First-principles data

Compound & Case & Theory & Remark & Distance between Sn and its nearest Ga neighbour [Å] & Sn–Ga stretching force constant for the nearest Ga atom [eV/Å²] & Distance from Sn to each of its 2nd to 4th closest Ga neighbours [Å] & k$_{stretch}$(Sn–Ga) for the 2nd–4th closest Ga atoms to Sn [eV/Å²] \\
\hline
gallium arsenide (GaAs) & tin replacing arsenic (SnAs), charge +1, 2 unpaired electrons & hybrid DFT (HSE06) & rough, as its electronic state depends on the k-points & 2.60 & 6.6 & 2.62 & 4.3 \\